Relaxed structures from a DFT study of Ti substituting for Hf at the (011) twin boundary in monoclinic HfO2

They can include metastable forms and reference structures, such as a clean host or a free molecule. Learned potentials proposed many of the starting structures, and made any amorphous part.

A periodic cell (108 Hf and 216 O atoms), relaxed in r2SCAN:
324
Lattice="9.3556 -7.3571 0 5.9847 7.3571 0 -0.0218 0.1695 32.8333" pbc="T T T"
O 9.696 -6.723 0.197
O 5.453 0.634 0.197
O 10.567 0.634 0.197
O 6 -1.946 1.085
O 11.114 -1.946 1.085
O 6.872 5.412 1.085
Hf 9.069 -4.991 1.445
O 8.378 -2.883 1.425
O 3.082 0.959 1.401
O 8.195 0.959 1.401
O 13.309 0.959 1.401
Hf 4.827 2.366 1.445
Hf 9.94 2.366 1.445
O 4.136 4.474 1.425
O 9.25 4.474 1.425
Hf 4.377 -0.856 1.629
Hf 9.491 -0.856 1.629
Hf 14.604 -0.856 1.629
O 5.686 -4.412 2.288
O 10.8 -4.412 2.288
O 6.558 2.945 2.288
O 9.605 -6.719 2.663
O 5.363 0.638 2.663
O 10.476 0.638 2.663
Hf 6.833 -2.774 2.938
Hf 11.946 -2.774 2.938
Hf 7.704 4.583 2.938
O 2.758 -0.849 3.175
O 7.872 -0.849 3.175
O 12.985 -0.849 3.175
O 7.969 -4.633 3.339
Hf 2.116 1.184 3.326
Hf 7.229 1.184 3.326
Hf 12.342 1.184 3.326
O 3.727 2.724 3.339
O 8.84 2.725 3.339
O 5.057 -1.888 3.445
O 10.17 -1.888 3.445
O 5.928 5.469 3.445
O 10.397 -5.411 4.889
O 6.155 1.946 4.889
O 11.268 1.946 4.889
O 7.466 -2.716 4.968
O 12.579 -2.716 4.968
Hf 3.954 -1.222 5.034
Hf 9.068 -1.222 5.034
Hf 14.181 -1.222 5.034
O 8.337 4.641 4.968
O 3.288 0.815 5.126
O 8.401 0.814 5.126
O 13.515 0.815 5.126
Hf 8.608 -4.583 5.396
Hf 4.365 2.774 5.396
Hf 9.479 2.774 5.396
O 5.695 -0.633 5.944
O 10.809 -0.633 5.944
O 6.566 6.725 5.944
O 4.639 -2.988 6.008
O 9.752 -2.988 6.008
O 5.51 4.369 6.008
Hf 1.719 0.94 6.638
Hf 6.832 0.94 6.638
Hf 11.946 0.94 6.638
O 7.042 -4.477 6.888
Hf 6.404 -2.432 6.903
Hf 11.518 -2.432 6.903
O 2.8 2.88 6.888
O 7.913 2.88 6.888
Hf 7.276 4.925 6.903
O 2.858 -0.947 7.012
O 7.972 -0.947 7.012
O 13.085 -0.947 7.012
O 9.313 -5.531 7.198
O 5.071 1.826 7.198
O 10.184 1.826 7.198
O 5.265 -1.792 8.479
O 10.379 -1.792 8.479
O 6.137 5.565 8.479
O 2.365 0.982 8.664
O 7.478 0.982 8.664
O 12.592 0.982 8.664
Hf 8.174 -4.891 8.774
O 7.537 -2.846 8.788
O 12.65 -2.846 8.788
Hf 3.932 2.466 8.774
Hf 9.045 2.466 8.774
O 8.408 4.511 8.788
Hf 3.504 -0.905 9.038
Hf 8.618 -0.905 9.038
Hf 13.731 -0.906 9.038
O 8.883 -6.691 9.733
O 9.94 -4.335 9.668
O 4.641 0.667 9.733
O 9.754 0.667 9.733
O 5.698 3.023 9.668
O 10.811 3.022 9.668
Hf 5.971 -2.74 10.281
Hf 11.084 -2.74 10.281
Hf 6.842 4.617 10.281
O 1.935 -0.78 10.55
O 7.048 -0.78 10.55
O 12.162 -0.78 10.55
Hf 1.269 1.256 10.642
Hf 6.382 1.256 10.642
Hf 11.495 1.256 10.642
O 7.113 -4.607 10.708
O 2.87 2.75 10.708
O 7.984 2.75 10.708
O 4.182 -1.913 10.787
O 9.295 -1.913 10.787
O 5.053 5.445 10.787
O 9.522 -5.434 12.232
O 5.279 1.923 12.232
O 10.393 1.923 12.232
O 6.609 -2.691 12.337
O 11.723 -2.69 12.337
Hf 13.334 -1.15 12.35
O 7.481 4.667 12.337
Hf 3.107 -1.15 12.35
Hf 8.221 -1.15 12.35
O 2.465 0.883 12.502
O 7.578 0.883 12.502
O 12.691 0.883 12.502
Hf 7.746 -4.549 12.738
Hf 3.503 2.808 12.738
Hf 8.617 2.809 12.738
O 4.974 -0.604 13.013
O 10.087 -0.604 13.013
O 5.845 6.753 13.013
O 8.891 -2.911 13.389
O 4.649 4.447 13.389
O 9.763 4.446 13.389
Hf 0.845 0.89 14.047
Hf 5.959 0.891 14.048
Hf 11.072 0.891 14.047
Hf 5.51 -2.332 14.231
Hf 10.623 -2.332 14.231
Hf 6.381 5.025 14.231
O 6.2 -4.44 14.251
O 11.314 -4.44 14.251
O 2.141 -0.925 14.275
O 7.254 -0.925 14.275
O 12.367 -0.925 14.274
O 7.072 2.917 14.252
O 8.578 -5.378 14.592
O 4.336 1.98 14.592
O 9.449 1.98 14.592
O 4.882 -0.601 15.479
O 9.996 -0.602 15.479
O 5.753 6.755 15.479
Hf 7.451 -4.596 16.029
O 6.645 -2.677 16.035
O 11.759 -2.677 16.035
Hf 3.208 2.76 16.029
Hf 8.322 2.761 16.029
O 7.517 4.681 16.035
Hf 3.007 -1.036 16.098
Hf 8.12 -1.036 16.098
Hf 13.233 -1.036 16.098
O 1.998 0.964 16.126
O 7.111 0.964 16.126
O 12.224 0.964 16.125
O 4.026 -2.902 16.26
O 9.139 -2.902 16.261
O 4.898 4.456 16.26
O 8.59 -5.41 17.505
O 4.348 1.948 17.505
O 9.462 1.948 17.505
Hf 5.419 -2.532 17.782
Hf 10.532 -2.532 17.782
Hf 6.29 4.826 17.781
O 6.197 -4.498 17.918
O 11.31 -4.498 17.918
O 1.845 -1.022 17.862
O 6.958 -1.022 17.862
O 12.072 -1.022 17.863
O 7.068 2.86 17.918
Hf 0.865 0.881 18.021
Hf 5.979 0.88 18.021
Hf 11.092 0.881 18.021
O 4.467 -0.703 18.238
O 9.581 -0.703 18.238
O 5.34 6.654 18.24
O 8.961 -3.085 19.015
O 4.719 4.272 19.014
O 9.832 4.272 19.014
Hf 7.744 -4.653 19.372
Hf 3.502 2.705 19.372
Hf 8.615 2.705 19.372
O 2.391 0.811 19.579
O 7.504 0.811 19.579
O 12.618 0.811 19.579
Hf 3.018 -1.241 19.684
Hf 8.132 -1.241 19.684
Hf 13.245 -1.241 19.684
O 6.575 -2.685 19.789
O 11.689 -2.686 19.789
O 7.446 4.672 19.789
O 9.375 -5.818 19.884
O 5.133 1.539 19.884
O 10.246 1.538 19.884
O 4.317 -1.584 21.21
O 9.431 -1.584 21.21
O 5.189 5.773 21.21
O 7.072 -4.652 21.385
O 2.83 2.705 21.385
O 7.943 2.705 21.385
Hf 1.257 1.25 21.472
Hf 6.37 1.25 21.472
Hf 11.484 1.25 21.472
O 1.933 -0.765 21.577
O 7.046 -0.765 21.577
O 12.16 -0.765 21.577
Hf 5.932 -2.723 21.795
Hf 11.045 -2.723 21.794
Hf 6.803 4.634 21.795
O 9.805 -4.272 22.196
O 5.562 3.085 22.196
O 10.676 3.085 22.195
O 8.973 -6.646 22.596
O 4.731 0.711 22.596
O 9.844 0.711 22.596
Hf 3.5 -0.836 23.035
Hf 8.614 -0.836 23.035
Hf 13.727 -0.836 23.035
Hf 8.172 -4.822 23.34
O 7.505 -2.795 23.254
O 12.619 -2.795 23.254
Hf 3.93 2.536 23.34
Hf 9.043 2.536 23.34
O 8.377 4.562 23.254
O 2.368 1.078 23.449
O 7.482 1.078 23.448
O 12.595 1.078 23.449
O 5.139 -1.939 23.617
O 10.252 -1.939 23.618
O 6.01 5.418 23.617
O 9.419 -5.215 24.893
O 5.177 2.142 24.893
O 10.29 2.142 24.893
O 2.833 -0.875 25.061
O 7.947 -0.874 25.062
O 13.06 -0.874 25.061
Hf 6.385 -2.332 25.17
Hf 11.499 -2.332 25.17
Hf 7.257 5.025 25.17
O 7.052 -4.359 25.256
O 2.81 2.998 25.256
O 7.923 2.998 25.256
Hf 1.701 1.039 25.475
Hf 6.815 1.039 25.475
Hf 11.928 1.039 25.475
O 5.584 -0.508 25.914
O 10.698 -0.508 25.914
O 6.456 6.849 25.914
O 4.753 -2.881 26.315
O 9.867 -2.881 26.315
O 5.624 4.476 26.315
Hf 8.626 -4.43 26.715
Hf 4.383 2.927 26.715
Hf 9.497 2.927 26.715
O 3.269 0.969 26.933
O 8.382 0.969 26.933
O 13.496 0.969 26.933
Hf 3.945 -1.047 27.038
Hf 9.058 -1.047 27.038
Hf 14.172 -1.047 27.038
O 7.486 -2.502 27.125
O 12.599 -2.502 27.125
O 8.357 4.855 27.125
O 10.24 -5.57 27.3
O 5.998 1.787 27.3
O 11.111 1.787 27.3
O 5.182 -1.335 28.626
O 10.296 -1.335 28.626
O 6.054 6.023 28.626
O 7.982 -4.469 28.721
O 3.74 2.888 28.721
O 8.853 2.888 28.721
Hf 2.183 1.445 28.826
Hf 7.297 1.445 28.826
Hf 12.41 1.445 28.826
O 2.811 -0.607 28.931
O 7.924 -0.607 28.931
O 13.038 -0.607 28.931
Hf 6.813 -2.501 29.138
Hf 11.926 -2.501 29.138
Hf 7.684 4.856 29.138
O 5.596 -4.068 29.496
O 10.709 -4.068 29.496
O 6.467 3.289 29.496
O 0.734 0.906 30.272
O 5.847 0.906 30.272
O 10.961 0.906 30.272
Hf 4.336 -0.677 30.489
Hf 9.45 -0.677 30.489
Hf 14.563 -0.677 30.489
O 8.361 -2.656 30.592
O 3.357 1.225 30.648
O 8.47 1.225 30.648
O 13.583 1.225 30.648
O 4.118 4.701 30.592
O 9.232 4.701 30.592
Hf 9.137 -4.622 30.728
Hf 4.895 2.735 30.728
Hf 10.009 2.735 30.728
O 5.966 -1.745 31.005
O 11.08 -1.745 31.005
O 6.838 5.612 31.005
O 10.529 -4.252 32.251
O 6.287 3.105 32.251
O 11.4 3.105 32.251
O 3.202 -0.761 32.384
O 8.316 -0.761 32.384
O 13.429 -0.761 32.384
Hf 2.193 1.24 32.411
Hf 7.307 1.24 32.412
Hf 12.42 1.24 32.412
O 7.91 -4.477 32.474
Hf 7.106 -2.557 32.481
Hf 12.219 -2.557 32.481
O 3.668 2.88 32.474
O 8.781 2.88 32.474
Hf 7.977 4.8 32.481

A slab (107 Hf, 216 O and 1 Ti atoms), relaxed in r2SCAN:
324
Lattice="9.3556 -7.3571 0 5.9847 7.3571 0 0 0 45.45" pbc="T T F"
O 8.649 -2.873 6.5
O 4.407 4.484 6.5
O 9.52 4.484 6.5
O 2.799 0.826 7.242
O 7.913 0.826 7.242
O 13.025 0.826 7.243
Hf 7.841 -4.56 7.367
Hf 3.599 2.797 7.367
Hf 8.712 2.797 7.366
Hf 2.951 -1.285 7.548
Hf 8.064 -1.285 7.548
Hf 13.177 -1.285 7.548
O 9.574 -5.301 7.78
O 6.586 -2.647 7.783
O 11.7 -2.647 7.783
O 5.332 2.057 7.78
O 10.445 2.057 7.78
O 7.458 4.71 7.783
O 4.219 -1.623 9.035
O 9.333 -1.623 9.035
O 5.091 5.734 9.035
O 7.118 -4.602 9.282
Hf 1.25 1.351 9.307
Hf 6.364 1.351 9.308
Hf 11.477 1.351 9.307
O 2.876 2.755 9.281
O 7.989 2.755 9.281
O 1.882 -0.65 9.399
O 6.996 -0.65 9.399
O 12.109 -0.651 9.399
Hf 5.914 -2.648 9.682
Hf 11.027 -2.648 9.682
Hf 6.785 4.709 9.682
O 8.925 -6.565 10.344
O 9.891 -4.211 10.252
O 4.683 0.793 10.344
O 9.796 0.793 10.344
O 5.649 3.146 10.252
O 10.763 3.146 10.252
Hf 3.461 -0.747 10.883
Hf 8.575 -0.746 10.883
Hf 13.688 -0.747 10.883
O 7.504 -2.716 11.125
O 12.618 -2.716 11.125
O 8.376 4.641 11.125
Hf 8.165 -4.76 11.227
Hf 3.922 2.597 11.227
Hf 9.036 2.597 11.227
O 2.362 1.124 11.325
O 7.476 1.124 11.325
O 12.589 1.124 11.325
O 5.156 -1.746 11.474
O 10.27 -1.746 11.474
O 6.028 5.611 11.474
O 9.363 -5.252 12.784
O 5.121 2.105 12.784
O 10.234 2.105 12.784
O 2.831 -0.81 12.925
O 7.944 -0.81 12.925
O 13.057 -0.81 12.925
Hf 6.371 -2.265 13.032
Hf 11.484 -2.265 13.032
Hf 7.242 5.092 13.032
O 7.03 -4.301 13.115
O 2.788 3.056 13.115
O 7.902 3.056 13.115
Hf 1.696 1.087 13.35
Hf 6.81 1.087 13.35
Hf 11.923 1.087 13.35
O 5.606 -0.467 13.85
O 10.72 -0.467 13.85
O 6.478 6.89 13.85
O 4.711 -2.836 14.121
O 9.825 -2.836 14.121
O 5.582 4.522 14.121
Hf 8.606 -4.39 14.587
Hf 4.364 2.968 14.587
Hf 9.477 2.968 14.586
O 3.262 1.013 14.815
O 8.376 1.013 14.815
O 13.489 1.013 14.815
Hf 3.928 -1.005 14.907
Hf 9.041 -1.005 14.907
Hf 14.155 -1.005 14.907
O 7.465 -2.463 14.992
O 12.578 -2.463 14.992
O 8.336 4.894 14.992
O 10.248 -5.484 15.17
O 6.006 1.874 15.17
O 11.12 1.874 15.17
O 5.15 -1.332 16.5
O 10.263 -1.332 16.5
O 6.021 6.025 16.5
O 7.974 -4.423 16.594
O 3.732 2.934 16.595
O 8.846 2.935 16.594
Hf 2.171 1.488 16.701
Hf 7.285 1.488 16.701
Hf 12.398 1.488 16.701
O 2.791 -0.568 16.801
O 7.905 -0.568 16.801
O 13.018 -0.568 16.801
Hf 6.804 -2.463 17.012
Hf 11.917 -2.463 17.012
Hf 7.675 4.894 17.012
O 5.596 -4.031 17.395
O 10.709 -4.031 17.395
O 6.467 3.326 17.395
O 10.058 -6.416 18.118
O 5.816 0.942 18.118
O 10.929 0.942 18.118
Hf 4.321 -0.641 18.361
Hf 9.435 -0.641 18.361
Hf 14.548 -0.641 18.361
O 8.349 -2.618 18.471
O 3.335 1.263 18.524
O 8.448 1.263 18.524
O 13.562 1.263 18.524
O 4.107 4.739 18.471
O 9.22 4.739 18.471
Hf 9.124 -4.586 18.606
Hf 4.882 2.772 18.606
Hf 9.995 2.772 18.606
O 5.957 -1.699 18.881
O 11.07 -1.699 18.881
O 6.828 5.658 18.881
O 5.395 -4.216 20.14
O 10.508 -4.216 20.14
O 6.266 3.142 20.14
O 7.893 -4.436 20.349
O 3.192 -0.721 20.26
O 8.306 -0.72 20.259
O 13.419 -0.72 20.259
Hf 2.188 1.277 20.292
Hf 7.302 1.277 20.292
Hf 12.415 1.277 20.292
O 3.651 2.921 20.349
O 8.765 2.921 20.349
Hf 7.095 -2.515 20.355
Hf 12.209 -2.515 20.355
Hf 7.967 4.842 20.355
O 9.663 -6.516 20.893
O 5.42 0.841 20.892
O 10.534 0.841 20.893
O 5.973 -1.734 21.795
O 11.086 -1.733 21.795
O 6.844 5.624 21.795
Hf 9.047 -4.778 22.145
O 8.351 -2.671 22.132
O 3.056 1.17 22.109
O 8.17 1.17 22.11
O 13.283 1.17 22.11
Hf 4.805 2.579 22.145
Hf 9.918 2.579 22.145
O 4.108 4.686 22.132
O 9.222 4.686 22.132
Hf 4.35 -0.645 22.337
Hf 9.464 -0.645 22.337
Hf 14.577 -0.645 22.337
O 5.659 -4.197 22.999
O 10.773 -4.197 22.998
O 6.531 3.16 22.999
O 9.584 -6.504 23.359
O 5.342 0.853 23.359
O 10.455 0.853 23.36
Hf 6.807 -2.562 23.647
Hf 11.92 -2.562 23.647
Hf 7.678 4.795 23.648
O 2.733 -0.636 23.884
O 7.846 -0.636 23.884
O 12.959 -0.636 23.884
O 7.943 -4.421 24.047
Hf 2.092 1.398 24.032
Hf 7.206 1.398 24.033
Hf 12.319 1.398 24.033
O 3.701 2.936 24.047
O 8.814 2.935 24.047
O 5.033 -1.668 24.155
O 10.146 -1.669 24.155
O 5.904 5.689 24.155
O 10.368 -5.209 25.592
O 6.125 2.148 25.593
O 11.238 2.148 25.593
O 7.438 -2.503 25.679
O 12.551 -2.503 25.679
Hf 3.925 -1.015 25.747
Hf 9.038 -1.015 25.747
Hf 14.151 -1.014 25.746
O 8.309 4.854 25.679
O 3.261 1.023 25.839
O 8.375 1.024 25.839
O 13.488 1.024 25.838
Hf 8.583 -4.369 26.103
Hf 4.341 2.989 26.103
Hf 9.454 2.989 26.104
O 4.62 -2.779 26.703
O 9.733 -2.778 26.703
O 0.547 -0.423 26.671
O 5.659 -0.422 26.673
O 10.773 -0.422 26.672
O 5.491 4.579 26.702
Hf 1.691 1.146 27.34
Hf 6.805 1.146 27.341
Hf 11.918 1.146 27.341
O 7.016 -4.266 27.6
Hf 6.376 -2.224 27.622
Hf 11.489 -2.224 27.622
O 2.774 3.091 27.599
O 7.887 3.091 27.6
Hf 7.247 5.133 27.623
O 2.827 -0.746 27.733
O 7.941 -0.745 27.733
O 13.054 -0.745 27.731
O 9.299 -5.296 27.898
O 5.059 2.063 27.899
O 10.171 2.062 27.901
O 5.213 -1.632 29.196
O 10.327 -1.628 29.195
O 6.084 5.726 29.195
O 2.335 1.183 29.369
O 7.446 1.182 29.371
O 12.559 1.183 29.37
Hf 8.149 -4.686 29.476
O 7.511 -2.644 29.519
O 12.625 -2.644 29.517
Hf 3.909 2.672 29.476
Hf 9.02 2.671 29.479
O 8.382 4.712 29.52
Hf 3.476 -0.707 29.774
Hf 8.588 -0.706 29.775
Hf 13.702 -0.706 29.773
O 8.883 -6.488 30.36
O 9.889 -4.118 30.398
O 4.64 0.869 30.365
O 9.752 0.869 30.368
O 5.646 3.238 30.407
O 10.756 3.239 30.41
Hf 5.937 -2.545 30.998
Hf 11.049 -2.544 30.995
Hf 6.808 4.813 30.998
O 1.898 -0.61 31.26
O 7.012 -0.609 31.265
O 12.124 -0.609 31.26
Hf 1.267 1.433 31.289
Hf 6.378 1.432 31.3
Hf 11.489 1.432 31.3
O 7.072 -4.436 31.416
O 2.833 2.923 31.415
O 7.946 2.919 31.421
O 4.208 -1.603 31.571
O 9.319 -1.606 31.571
O 5.078 5.755 31.568
O 9.432 -5.357 32.859
O 5.194 1.99 32.875
O 10.307 1.989 32.88
O 6.578 -2.517 33.043
O 11.69 -2.517 33.038
O 7.45 4.839 33.04
Hf 3.031 -1.038 33.158
Hf 8.146 -1.038 33.162
Hf 13.252 -1.038 33.155
O 2.396 1.012 33.176
O 7.51 1.009 33.188
O 12.62 1.008 33.182
Hf 7.716 -4.402 33.467
Hf 8.595 2.95 33.471
Hf 3.48 2.955 33.464
O 3.785 -2.84 34.02
O 8.898 -2.838 34.025
O 4.659 4.518 34.009
O 4.76 -0.471 34.098
O 9.876 -0.474 34.097
O 5.627 6.881 34.091
Hf 10.16 -6.266 34.608
Hf 5.931 1.087 34.635
Hf 11.047 1.086 34.639
O 6.131 -4.312 34.942
O 11.254 -4.302 34.931
O 7.012 3.053 34.942
Hf 5.533 -2.26 34.973
Hf 10.65 -2.26 34.973
Hf 6.402 5.098 34.965
O 1.955 -0.773 35.097
O 7.074 -0.773 35.111
O 12.187 -0.78 35.107
O 8.434 -5.319 35.249
O 9.319 2.039 35.282
O 4.212 2.062 35.273
O 4.317 -1.774 36.545
O 5.173 5.55 36.547
O 9.441 -1.777 36.555
O 1.417 1.155 36.637
O 6.531 1.148 36.684
O 11.668 1.125 36.695
Hf 2.992 2.64 36.841
Hf 7.248 -4.712 36.852
O 6.658 -2.69 36.859
O 11.776 -2.699 36.883
Hf 8.106 2.659 36.853
O 7.521 4.684 36.864
Hf 7.75 -0.865 37.338
Hf 2.617 -0.832 37.325
Hf 12.868 -0.841 37.352
O 8.949 -4.211 37.746
O 3.719 0.847 37.748
O 8.794 0.854 37.82
O 13.997 0.859 37.772
O 9.777 3.176 37.813
O 4.634 3.184 37.871
Ti 9.826 -5.998 38.196
Hf 5.03 -2.57 38.296
Hf 10.147 -2.62 38.298
Hf 5.901 4.779 38.297
Hf 5.566 1.357 38.37
Hf 10.677 1.354 38.372
O 6.061 -0.632 38.618
O 11.176 -0.632 38.615
O 0.92 -0.479 38.552
O 11.081 -4.64 38.712
O 6.034 -4.495 38.744
O 6.903 2.874 38.745
O 3.405 -1.707 38.936
O 8.548 -1.747 38.946
O 13.679 -1.683 38.966
